Computed values

Neutral V$_{Ge}$ (site 3 of 9) in Sn$_4$Ge$_9$Si$_3$ (P1) (32-atom cell, from the pure elements) was studied in MACE-MPA-0 (machine-learned potential), where its defect formation enthalpy ΔH$_f$ equals 1.06 eV.

Within TM, the (100) KLiS surface (P4/nmm) (8.5 Å film) (remark: doubtful: it includes the strain energy of another functional's geometry) is found to have a surface energy γ of 0.52 J m⁻².